DFT results

1. Rh(Me-amd)(CO) + HI → RhH(Me-amd)I(CO) (oxidative addition, gas phase), Me-amd: N,N'-dimethylacetamidinate: PW6B95-D3(BJ)//ωB97X-D3(BJ) (remark: the same calculation in ωB97M-V missed its lab check on transition metals' reaction enthalpies) reaction enthalpy at 298 K -170.0 kJ/mol
2. a shorted capacitor of wurtzite ZnO (0001) between MoSi2(110) electrodes, 8 cation planes thick, tetragonal MoSi2 strained to fit the film, abrupt single-domain model, at the interface that the polarization points away from: r2SCAN+rVV10 (remark: not checked against measurements; the electrode is strained by up to 5.6%) areal density of contacts from the film's O to the electrode's Si 4.8 per nm², shortest length of contacts from the film's O to the electrode's Si 1.76 Å, mean length of contacts from the film's O to the electrode's Si 1.77 Å, areal density of contacts from the film's O to the electrode's Mo 4.8 per nm², shortest length of contacts from the film's O to the electrode's Mo 2.35 Å, mean length of contacts from the film's O to the electrode's Mo 2.40 Å
3. beta-Si3N4 (0001) (clean surface), surface N atom (bonded to H and 2 Si; 0.3 Å below the adsorbate-free surface's top heavy atom) beside reacted iPrOH (split into C3H7O (on Si) and H (on N)), at a coverage of 0.67/nm²: HSE06 ΔSCF on r2SCAN+rVV10 geometries (remark: its lab check passed, but had no case like this; the surface is metastable, as it has a lower form; other products may be lower) core-level N 1s binding energy (from the vacuum level of the adsorbate-free surface, calibrated to one measured line) 403.41 eV, core-level N 1s binding-energy shift (relative to the substrate's own line) 0.75 eV
4. fourth intermediate in the aqueous cleavage of the Zr-O bond of Zr(OH)3-OZr(OH)3 (a cluster model of ZrO2) by two HF, 3 further explicit waters, etchant at 1 mol/L, its parts already together, a path on which the metal first binds the new group; at this point: with the bond whole and a new group other than water on the metal: B3LYP-D4/C-PCM Zr-O distance (bond to the leaving group) 2.502 Å
5. uncovered (110) face of tantalum, surface Ta atom (bonded to H and 10 Ta, and to C of the adsorbate; level with the adsorbate-free surface's top heavy atom; one of 3 alike) beside reacted GaMe3 (split into CH3Ga (on Ta) and 2 × CH3 (on Ta)), at a coverage of 0.81/nm²: r2SCAN+rVV10 (remark: other products may be lower) bond length Ta-H 2.30 Å, shortest bond length Ta-Ta 2.78 Å, longest bond length Ta-Ta 3.28 Å, bond length Ta-C (to the adsorbate) 2.42 Å
6. additional Br atom in a-TaN, in one cell, at the most stable site, with nearby atoms Ta 2.67, Ta 2.70, N 2.74, Ta 2.88, Ta 2.88, N 2.94, Ta 3.02 Å away, without zero-point energy: r2SCAN (remark: not checked against measurements; a cell of the glass isn't fully settled; a most stable site has a host atom moved to another place, and a lower one may have been missed; a learned potential made the glass) solution energy at the most stable site (per atom, from Br2 gas) 1.03 eV
7. reaction W(C6H6)2(g) + 12 O3(g) → W(s) + C6H6(g) + 6 CO2(g) + 3 H2(g) + 12 O2(g): RPBE//rev-vdW-DF2 (remark: this method missed its lab check, putting depositions too far uphill) electronic reaction energy -43.85 eV, reaction free energy with each gas at 1 bar (200 °C) -50.11 eV, reaction free energy with each gas at 1 bar (300 °C) -51.36 eV, reaction free energy with each gas at 1 bar (400 °C) -52.59 eV
8. monolayer of MoS2, then modified (S replaced by 2 O: 8.6 per nm²), recoil ejection of MoO from the surface, one trajectory at a recoil energy of 11.96 eV, collective outward-normal kick to MoO including bridging ligands, 3 Mo-S, 3 Mo-O and 1 O-Mo surface bonds, Mo 3.35 Å below the highest atom, 1.40 nm² cell, 0 K, departing species defined as the kicked atoms and any ligands hanging on them, excluding any that split off: r2SCAN molecular dynamics greatest force pulling the departing fragment back 5.46 eV/Å, rise of the departing fragment at the greatest force 0.40 Å
9. H2 on the (321) surface of molybdenum precovered with 10.8 oxygen atoms per nm², surface cell area 1.11 nm²: RPBE//rev-vdW-DF2 (remark: the same calculation in rev-vdW-DF2 missed its lab check on clean surfaces) adsorption energy (negative if bound) -0.15 eV
10. amorphous oxide of In and Zn in the atomic ratio 5:1, O atom (neighbours Zn at 2.06 Å (which has 4 O), In at 2.17 Å (5 O), In at 2.22 Å (6 O), In at 2.33 Å (5 O); 2.49 Å from the defect) at an O vacancy (charge 0; the missing O was bonded to 3 In and 1 Zn; nearest metals In at 2.1 Å, Zn at 2.1 Å, In at 2.1 Å, In at 2.4 Å and In at 3.8 Å): LAK on r2SCAN geometries (remark: such values missed their lab check; a learned potential made the glass; it may ionize in a larger cell) quadrupole coupling C_Q of ¹⁷O 4.01 MHz, field-gradient asymmetry η 0.20
11. gas-phase oxidative addition of SiH2Cl2 to Rh(Me-amd)(CO)2, giving Rh(Me-amd)(SiH2Cl)Cl(CO)2, Me-amd: N,N'-dimethylacetamidinate: PBE0-D3(BJ)//ωB97X-D3(BJ) (remark: the same calculation in ωB97M-V missed its lab check on activation energies; a lower saddle may exist) activation enthalpy at 298 K (from separated reactants, singlet path) 71.2 kJ/mol
12. extra O atom at an interstitial site near the amorphous SiO2/amorphous InGaZnO4 interface, z = 1.8 Å into a-SiO2 (z = 0 at interface 1), nearest bonded atoms 2 Si at q = +2 and 2 Si at q = -2: TASK (remark: one site in one model; includes a wider rearrangement of the stack; the defect moves or rebonds away from this site; not converged with the cell's size; the same calculation in HSE06 missed its lab check) effective correlation energy U (charge 0) 1.14 eV
13. Ru(10-10) without adsorbates, recoil ejection of Ru from the surface, θ = 0° kick along the outward normal to Ru, 8.884 eV, anchored by 10 Ru-Ru bonds, 0.68 Å below the highest atom, 0.92 nm² cell, 0 K, single trajectory: r2SCAN molecular dynamics force pulling the Ru back (at 14.19 fs) 2.31 eV/Å, force pulling the Ru back (at 26.07 fs) 0.74 eV/Å, force pulling the Ru back (at 40.78 fs) 0.85 eV/Å, force pulling the Ru back (at 53.41 fs) 2.21 eV/Å, force pulling the Ru back (at 69.92 fs) 3.07 eV/Å, force pulling the Ru back (at 89.43 fs) 2.84 eV/Å
14. monoclinic zirconium oxide, Sc–Nb defect pair (ScZr–NbZr), charge +1, spin 1/2, about C1 symmetry, nucleus: O with 3 Zr at 2.06 to 2.23 Å, 2.61 Å from the atom with the most spin: PBEsol on HSE06 geometries (remark: a lower, rearranged state exists) isotropic ¹⁷O hyperfine coupling a -10.2 MHz, axial ¹⁷O hyperfine coupling b (A∥ = a + 2b) -17.3 MHz, quadrupole coupling eQVzz/h of ¹⁷O -2.03 MHz, net spin on the atom (in its Voronoi cell) 0.112 electrons
15. gaseous MnCl3, name: manganese trichloride: r2SCAN-D4//ωB97X-D3(BJ) (remark: not checked against measurements; this method's vertical and adiabatic electronic energies are in an impossible order, so at least one is poor) vertical ionization energy 10.35 eV, adiabatic ionization energy (the cation is rearranged) 10.91 eV
16. TiSi2(001) (Strukturbericht C54, clean surface), C atom (bonded to O and Mo, and to Ti of the surface) of intact adsorbed Mo(CO)6, at a coverage of 0.64/nm²: RPBE ΔSCF on r2SCAN+rVV10 geometries (remark: not checked against measurements; the thin slab distorts; the surface is metastable, as it has a lower form; at best metastable, as a reacted form is lower) core-level C 1s binding-energy shift (relative to C bonded to O and Mo in gaseous hexacarbonylmolybdenum, after adding the adsorbate-free surface's work function) -3.95 eV